Compound; Symmetry; Theory; Remark; Result
trigonal F₆MnRbSc; P312, trigonal; r2SCAN+U shifted to the HSE06 gap; -; "refractive index at 589 nm (across c) 1.43; refractive index at 589 nm (along c) 1.41"
orthorhombic GaNi₄Pt; Imma, orthorhombic; r2SCAN; -; "nearest neighbours (Ni–Ga) 2.35 Å; nearest neighbours (Ni–Ni) 2.46 Å; nearest neighbours (Ni–Pt) 2.54 Å"
tetragonal AlGeMn₆; P4/mmm, tetragonal; r2SCAN; -; "mean Bader basin volume (Mn) 13.4 Å³; mean Bader basin volume (Al) 11.0 Å³; mean Bader basin volume (Ge) 17.2 Å³"
orthorhombic In₅Pd₆Zn; Immm, orthorhombic; r2SCAN; -; volume 16.9 Å³ per atom
monoclinic AcO₆TaTi; C2, monoclinic; r2SCAN; -; energy of formation -3.48 eV per atom
triclinic BaO₁₂Ti₆; P-1, triclinic; r2SCAN+U; -; "electrons per atom (filled shells, Ba 5p) 5.9; band centre from the valence band top (filled shells, Ba 5p) -13.62 eV; electrons per atom (filled shells, Ti 3d) 1.9; band centre from the valence band top (filled shells, Ti 3d) -5.22 eV; electrons per atom (filled shells, O 2p) 5.0; band centre from the valence band top (filled shells, O 2p) -4.96 eV"
orthorhombic Au₂CaGeS₄; I222, orthorhombic; r2SCAN+SOC; -; "valence spin splitting 10 meV; valence spin splitting coefficient α 0.22 eV Å; conduction spin splitting 6 meV; conduction spin splitting coefficient α 0.29 eV Å"
Rb2IrTe3O12; C2/m; r2SCAN; -; "hole mass (at 6° from a) 1.2 m_e; hole mass (along b) 2.7 m_e; hole mass (at 6° from the normal to the ab plane) 7.5 m_e"
triclinic IrP₄Si₄; P1, triclinic; r2SCAN; -; "states at the Fermi level per eV per atom of its element (Ir 5d) 0.52; states at the Fermi level per eV per atom of its element (Si 3p) 0.25; states at the Fermi level per eV per atom of its element (P 3p) 0.16"
cubic FeIrRhZn; F-43m, cubic; r2SCAN; -; "permittivity at 633 nm (ε1) 6.6; permittivity at 633 nm (ε2) 37"
monoclinic Hf₂PdSb; P2₁/m, monoclinic; r2SCAN; -; "electrons per atom (filled shells, Sb 5p) 3.7; band centre from the Fermi level (filled shells, Sb 5p) -4.04 eV"
monoclinic Li₂NpRb₂Se₄; C2/m, monoclinic; r2SCAN+rVV10; -; "nearest neighbours (Li–Se) 2.53 Å; nearest neighbours (Np–Se) 2.82 Å; nearest neighbours (Rb–Se) 3.49 Å"
Rh3Sn; I4/mmm; r2SCAN; -; "permittivity at 633 nm (ε1) -6.1; permittivity at 633 nm (ε2) 38"
orthorhombic LaMn₂NSi; Cmcm, orthorhombic; r2SCAN shifted to the HSE06 gap; -; "refractive index at 589 nm (along a) 3.18; refractive index at 589 nm (along b) 3.98; refractive index at 589 nm (along c) 2.58"
trigonal AcBr₆CsMn; P-31c, trigonal; r2SCAN+U+rVV10; -; site moments (Mn) 4.58 μB
Sr2CrNpO6; P-1; r2SCAN+U; -; "sizes of spin moments (with spin-orbit coupling, Cr) 2.42 μB; sizes of spin moments (with spin-orbit coupling, Np) 1.68 μB"
hexagonal AgMg₆Sn; P-6m2, hexagonal; r2SCAN; -; states at Fermi level with spin-orbit coupling 0.31 per eV per atom
orthorhombic CoPt(NH₃)₄(C₂O₄)₂·4H₂O; I222, orthorhombic; r2SCAN+U+rVV10; -; Curie Weiss temperature -1.1 K
Ca3Ag2Au; Cmmm; r2SCAN; -; resistivity times mean free path along worst axis 10.4 ×10⁻¹⁶ Ω m²
tetragonal IrPtSi₂Y; P4/nmm, tetragonal; r2SCAN; metallic, and in good metals electrons carry most of the heat; "bulk over shear modulus 2.24; longitudinal sound speed 5.27 km/s; transverse sound speed 2.79 km/s; mean sound speed 3.12 km/s; Debye temperature 363 K; minimum lattice thermal conductivity 0.92 W/(m K)"
K5BrCl4; C2/m; r2SCAN+rVV10; -; "energy above hull 3 meV/atom; cohesive energy 3.36 eV/atom; density 2.22 g/cm³"
tetragonal AgGa₂Pd₂; P4/mbm, tetragonal; r2SCAN; -; states at the Fermi level 0.31 per eV per atom
tetragonal AlB₂Fe₅Ti₂; P4/mbm, tetragonal; r2SCAN; -; "magnetisation 0.50 T; spin polarisation at Fermi level -63 %"
orthorhombic Ir₆SnZn₅; Immm, orthorhombic; r2SCAN; -; resistivity times mean free path along worst axis 12.1 ×10⁻¹⁶ Ω m²